First-principles data

When an isolated pair of neutral V and Xe atoms (lowest electronic state found, head-on collision, by centre-of-mass energy) is calculated with scalar-relativistic Hartree-Fock (remark: not checked against measurements), the r_min at 1 eV is 2.734 Å, the r_min at 3 eV is 2.247 Å, the r_min at 10 eV is 1.852 Å, the r_min at 30 eV is 1.509 Å, the r_min at 100 eV is 1.165 Å and the r_min at 300 eV is 0.885 Å.
We ran r²SCAN+rVV10 on rescaled rev-vdW-DF2 geometries on Ag in place of one Si atom 0.5 Å below the Si-terminated tetragonal MoSi2(112) surface (remark: the same calculation in rev-vdW-DF2 missed its lab check on pure metals) and found that its formation energy of substitutional Ag on the Si site (referenced to the elemental solids) is 0.66 eV and its segregation energy relative to the equivalent site 4.4 Å below the surface (negative if this site is favored) is -2.55 eV.
When CH3OH* dissociation to CH3O* + H* on Si-terminated IrSi(011) (cell axes ordered b < a < c) is calculated with RPBE//rev-vdW-DF2, the ETS − EIS, with the adsorbed reactant as initial state is 0.27 eV and the apparent activation barrier, referenced to the gas-phase reactant is -0.11 eV.
We ran transition-state theory on ωB97M-V//r²SCAN+rVV10 on the reaction O-H* + HfCp2Me2 → O-Hf(C5H5)Me2* + CpH (HfCp2Me2 = bis(cyclopentadienyl)dimethylhafnium) on methylated amorphous SiO2 with 2.8 Si-CH3/nm² and 1.4 OH/nm² (model of SiOCH) (surface cell area 1.45 nm², p = 10 Pa) (remark: r2SCAN+rVV10 missed its lab check on sticking probabilities; one patch of a glass that a learned potential made; the slab may have a lower form; with estimated vibrations) and found that its base-10 logarithm of the unimolecular rate constant from the adsorbed state in s⁻¹ at 250 °C is -1.0.
When Ga on W's site in W (Im-3m) is calculated with RPBE + defect scattering theory (remark: spin-orbit coupling would change it), the specific residual resistivity (dilute limit) is 8.58 μΩ cm per at.%.
When an In atom (neighbours O at 2.06, 2.14, 2.24, 2.24 and 2.63 Å; nearest metal Ga at 3.01 Å; 1.98 Å from the defect) with the most spin in its sphere at an O vacancy (charge +1; the missing O was bonded to 1 In, 1 Ga and 1 Zn; nearest metals Ga at 1.7 Å, In at 2.0 Å, Zn at 2.5 Å, Ga at 3.2 Å and Ga at 3.5 Å) in a-InGaZnO (In:Ga:Zn = 1:4:1) is calculated with HSE06 on r²SCAN geometries (remark: a learned potential made the glass; this form is never the stable one in HSE06), the integrated s spin density within the atom's PAW sphere is 0.074 electrons, the p-projected spin density integrated over the atomic PAW sphere is 0.065 electrons and the atomic d spin population ρd within the PAW radius is 0.013 electrons.
We ran B2GP-PLYP-D3(BJ)//ωB97X-D3(BJ) on the gas-phase ion-pair formation e⁻ + SnEt2Cl → SnEt2⁺ + Cl⁻ + e⁻ (remark: not checked against measurements) and found that its thermochemical onset at 0 K is 6.87 eV.
When Si–N bond cleavage by aqueous H2PO4⁻ in the silicon nitride cluster model Si(NHSiH3)2(OH)-NHSiH3 (extra explicit waters: 3, etchant: 1 M, mechanism: associative) is calculated with LC-ωPBE-D3(BJ)/SMD//B3LYP-D4 (remark: this method missed its lab check; the change with temperature is unreliable; ωB97M-V's Si-N barriers are far below those from measured etch rates), the log10 of the Eyring rate constant per bond (s⁻¹) at 80 °C and 1 M etchant is 3.7 and the log10 of the Eyring rate constant per bond (s⁻¹) at 160 °C and 1 M etchant is 3.5.